Computed values

formula; system; method; remark; result
gas-phase dissociative ionization e⁻ + Ir(acac)(C4H6) → Ir(C4H6) + acac⁺ (rearranged) + 2 e⁻; acac: acetylacetonato, ligand: butadiene; r²SCAN-D4//ωB97X-D3(BJ); not checked against measurements; thermochemical threshold at 0 K 13.58 eV
clean (110) surface of tantalum; Al atom (bonded to 4 Ta of the surface) of reacted AlCl3 (split into Al (on Ta) and 3 × Cl (on Ta)), surface concentration Γ = 0.81 nm⁻²; PBEsol ΔSCF on r²SCAN+rVV10 geometries; "its lab check passed, but had no case like this; its calibration, in a metal, may not carry over; other products may be lower"; Al 2p3/2 XPS peak position on a Fermi-referenced binding-energy scale calibrated with one measured line 71.93 eV
the second transition state in the aqueous cleavage of the Si-H bond of SiH3-H by F⁻; "3 further explicit waters, etchant at 1 mol/L, associative path; at this point: Si-H breaks and H transfer"; B3LYP-D4/C-PCM; -; "Si–H distance to the leaving group 1.996 angstrom; magnitude of the imaginary wavenumber 619 1/cm"
amorphous In-Ga-Zn oxide (In:Ga:Zn = 5:1:3); "In atom (bonded to 5 O; 3.89 Å from the defect) at an O vacancy holding two H (charge +2; as one H on metal and a hydroxyl; the missing O was bonded to 2 In and 1 Zn; nearest metals In at 2.0 Å, In at 2.1 Å, Zn at 2.3 Å, In at 3.2 Å and Zn at 3.3 Å)"; r2SCAN; "such values missed their lab check, which had only other elements; a learned potential made the glass"; "indium-115 quadrupolar coupling C_Q 153 MHz; electric-field-gradient (EFG) asymmetry η 0.63"
amorphous indium gallium oxide with an atomic In:Ga ratio of 3:1; "O atom (bonded to 3 In and 1 Ga; 2.61 Å from the defect) at an O vacancy holding one H (charge -1; as H on metal; the missing O was bonded to 3 In and 1 Ga; nearest metals Ga at 1.3 Å, In at 1.7 Å, In at 2.6 Å, In at 2.6 Å and In at 3.7 Å)"; r2SCAN; "not checked against measurements; a learned potential made the glass; metals trap two of the electrons, and in HSE06 such forms are almost never as stable as charge +1; without the cell's charged background, about 0.2 eV higher per unit of positive charge; with the core hole its sign may differ"; "initial-state O 1s core-level binding energy shift relative to the O average in the defect-free film -0.11 eV; O 1s binding energy shift in the initial-state approximation, relative to the same atom without the defect -0.20 eV"
the gas-phase dissociative electron attachment e⁻ + Ir(NO) → Ir⁻ + NO; -; B2GP-PLYP-D3(BJ)//ωB97X-D3(BJ); "not checked against measurements; includes a large, rough spin-orbit shift"; thermochemical threshold at 0 K 1.90 eV
an isolated pair of neutral Tc and Ta atoms; lowest electronic state found, relative to the separate atoms; scalar-relativistic MP2; "not checked against measurements; lacks spin-orbit coupling, which matters here; less sure, as one determinant describes the pair poorly; far from CCSD(T), as second order isn't enough"; "interaction energy at a separation of 1.4 Å 17.03 eV; interaction energy at a separation of 1.5 Å 5.041 eV"
rutile GeO₂; titanium replacing germanium (TiGe); DD-RSH-CAM; this method missed its lab check on levels; "ZPL for capture of a valence-band hole (initial charge state -1) 4.28 eV; lattice relaxation energy for hole capture by the -1 charge state 0.98 eV; avg. phonon energy (h⁺ capture at q = -1) 90 meV; lower bound on the electron–phonon coupling strength (Huang–Rhys S) for hole capture at defect charge -1 10.8; classical hole capture barrier from the configuration coordinate diagram (initial charge -1) 2.78 eV; luminescence peak if a centre of charge -1 captures a hole radiatively 3.30 eV"